DFT results

compound	symmetry	theory	remark	density of states within about 0.4 eV of the Fermi level [states/eV per atom]
Mo2Pt2Se5Te3	P3m1, #156	optB88-vdW	doubtful: the average over energy may be far from the value at the Fermi level itself, and can even change the other way	0.603
HfNb2Pd15Si3	Cmmm	hybrid DFT (HSE06)	-	0.448